- Mo2Ta4SiCN4 (space group Imm2): revTPSS (remark: doubtful: it includes the strain energy of another functional's geometry) mixing energy relative to Ta2MoCN2 and Ta2MoSiN2 in the Amm2 structure 161.3 meV/atom